First-principles data

Within r2SCAN, beta-quartz silicon(IV) oxide (biaxially strained by +2.4% in the (101̄0) plane, cell otherwise fixed) is found to have a ⟨σ∥⟩ (tension positive) of 7.582 GPa.